When BaY2Si6 (barium yttrium silicide) (#191) is calculated with DFT (r2SCAN), the smallest silicon–silicon separation d_min is 2.29 Å, the NN Y–Si separation is 3.18 Å and the NN Ba–Si separation is 3.24 Å. When the U-Ni compound U6Ni (#140) is calculated with DFT (r2SCAN), the smallest nickel–nickel separation d_min is 2.53 Å and the smallest uranium–uranium separation d_min is 2.53 Å. We ran DFT (r2SCAN) on the Sr-Mg-In-Sn compound SrMg2InSn (#107) and found that its NN In–Sn separation is 2.84 Å, its NN Mg–In separation is 2.92 Å and its NN Sr–Sn separation is 3.60 Å. We ran r²SCAN+U on PrCoIrO6 (praseodymium cobalt iridium oxide) (#149) and found that its NN Co–O separation is 1.90 Å, its NN Ir–O separation is 1.93 Å and its NN Pr–O separation is 2.41 Å. When the Y-Rh-Cu compound Y2RhCu (#11) is calculated with DFT (r2SCAN), the NN Rh–Cu separation is 2.66 Å and the NN Y–Rh separation is 2.91 Å. We ran r²SCAN+rVV10 on In4I3Br (#13) and found that its NN In–Br separation is 3.01 Å and its NN In–I separation is 3.22 Å. When C13H20Br2N4Ni (P-1) is calculated with r²SCAN+rVV10, the NN H–C separation is 1.08 Å, the NN N–C separation is 1.34 Å, the NN N–Ni separation is 1.97 Å and the NN Ni–Br separation is 2.36 Å. When Ra2LaNbO6 (radium lanthanum niobium oxide) (#12) is calculated with DFT (r2SCAN), the NN Nb–O separation is 2.01 Å, the NN La–O separation is 2.39 Å and the NN Ra–O separation is 2.86 Å. We ran r²SCAN+rVV10 on K7NbAs4 (potassium niobium arsenide) (#31) and found that its NN Nb–As separation is 2.48 Å, its NN K–As separation is 3.14 Å and its smallest potassium–potassium separation d_min is 3.23 Å. We ran DFT (r2SCAN) on TbTi2Ga4 (I4/mmm) and found that its smallest gallium–gallium separation d_min is 2.59 Å, its smallest titanium–titanium separation d_min is 2.77 Å and its NN Tb–Ga separation is 2.89 Å. We ran DFT (r2SCAN) on Na2Ca2WO6 (C2/m) and found that its NN W–O separation is 1.93 Å, its NN Ca–O separation is 2.29 Å and its NN Na–O separation is 2.37 Å. When the Au-Zn-Ga compound Au2ZnGa2 (#194) is calculated with DFT (r2SCAN), the NN Au–Ga separation is 2.58 Å and the NN Au–Zn separation is 2.71 Å. When HgC12N6H8Cl2 (#2) is calculated with r²SCAN+rVV10, the NN C–H separation is 1.08 Å, the smallest nitrogen–nitrogen separation d_min is 1.30 Å, the NN C–N separation is 1.33 Å and the NN Hg–Cl separation is 2.41 Å. We ran r²SCAN+rVV10 on Cs2Ce2US6 (cesium cerium uranium sulfide) (#12) and found that its NN U–S separation is 2.72 Å, its NN Ce–S separation is 2.85 Å and its NN Cs–S separation is 3.52 Å. We ran r²SCAN+U+rVV10 on AgNiBr4 (silver nickel bromide) (#10) and found that its NN Ni–Br separation is 2.56 Å and its NN Ag–Br separation is 2.71 Å. When Sc2AlSnC (scandium aluminum tin carbide) (#123) is calculated with DFT (r2SCAN), the NN Al–C separation is 2.02 Å, the NN Sc–C separation is 2.30 Å and the NN Sc–Sn separation is 3.06 Å. We ran DFT (r2SCAN) on ScNb5C5 (scandium niobium carbide) (#12) and found that its NN Nb–C separation is 2.12 Å and its NN Sc–C separation is 2.26 Å. We ran r²SCAN+rVV10 on Ba2C2At (#15) and found that its smallest carbon–carbon separation d_min is 1.28 Å, its NN Ba–C separation is 2.78 Å and its NN Ba–At separation is 3.67 Å. We ran r²SCAN+rVV10 on Ce2SeCl2 (#166) and found that its NN Ce–Cl separation is 2.91 Å and its NN Ce–Se separation is 2.94 Å. When MnH3C7O3 (P-1) is calculated with r²SCAN+rVV10, the NN H–C separation is 1.08 Å, the NN C–O separation is 1.15 Å, the smallest carbon–carbon separation d_min is 1.42 Å and the NN Mn–C separation is 1.76 Å. When the Y-Au-Al compound YAu3Al3 (#11) is calculated with DFT (r2SCAN), the NN Au–Al separation is 2.51 Å and the NN Y–Au separation is 2.96 Å. We ran r²SCAN+U+rVV10 on ZnMnBr4 (zinc manganese bromide) (#166) and found that its NN Zn–Br separation is 2.63 Å and its NN Mn–Br separation is 2.68 Å. We ran DFT (r2SCAN) on Mg5Rh6Al (Immm) and found that its NN Rh–Al separation is 2.59 Å and its NN Mg–Rh separation is 2.64 Å. When AgSn2TeSe3 (#166) is calculated with r²SCAN+rVV10, the NN Ag–Se separation is 2.57 Å, the NN Sn–Se separation is 2.78 Å and the NN Ag–Te separation is 2.85 Å.